DFT results

Na2Pd3O4 (Immm) by HSE06 => calculated band gap 1.98 eV
lithium silicofluoride (P3̄1m), no spin by r2SCAN => shear modulus 49 GPa, Young's modulus 120 GPa
CsHIF₇ (P1̄) by r2SCAN => magnetic moment 0.00 μB/atom
KBaP (F4̄3m), temperature: 300, doping: 20 by scattering in proportion to the density of states in r2SCAN => Seebeck coefficient with 10²⁰ electrons per cm³ at 300 K, with scattering in proportion to the density of states -48 μV/K, Seebeck coefficient with 10²⁰ holes per cm³ at 300 K, with scattering in proportion to the density of states 340 μV/K
KNa₂Li(SO₄)₂ (P3) by r2SCAN => density 2.69 g/cm³, energy above competing phases 10 meV/atom, cohesive energy 4.38 eV/atom
SbTe₂ (P3̄m1) by r2SCAN+rVV10 => share of sunlight that a flat surface absorbs 42 %, plasmonic quality −ε1/ε2 at 633 nm 0.00, reflectance at 633 nm 44 %, transmittance of daylight through a film 10 nm thick 15 %, contrast of the reflectance between polarisations at 633 nm 4 points, mean ε2 of the transitions between bands from 800 to 2500 nm 27.6
ThIrSi (I4₁md) by r2SCAN+rVV10 => density 12.04 g/cm³, energy above competing phases 18 meV/atom, cohesive energy 7.33 eV/atom, states at Fermi level 0.76 per eV per atom
NbS₂ICl (P1̄) by r2SCAN+rVV10 (remark: without LO-TO splitting) => highest zone-center phonon 591 cm-1
LuAgCdSe₃ (Imm2) by HSE06 => calculated band gap 1.34 eV
zircon-type scandium(III) phosphate by HSE06 => electronic permittivity 3.33, lowest optical vibration at Γ 134 cm⁻¹, highest vibration at Γ, with the longitudinal shift 1223 cm⁻¹
YNb₃O₆ (P6̄2m) by PBE => volume 13.0 Å³/atom
NaTlTe₂ (P6̄m2) by r2SCAN+rVV10 => density 5.72 g/cm³, energy above competing phases 57 meV/atom, cohesive energy 2.64 eV/atom, states at Fermi level 0.01 per eV per atom
BaCdTi₂O₆ (R3̄) by HSE06 => calculated band gap 4.75 eV
InSCl (Pmmn) by r2SCAN+rVV10 => density 4.23 g/cm³, cohesive energy 3.41 eV/atom
Ba2SrBr6 (I4/mmm) by r2SCAN+rVV10 (remark: without LO-TO splitting) => highest zone-center phonon 145 cm-1
LaGeSb (Cmcm) by r2SCAN+rVV10 => volume 27.0 Å³/atom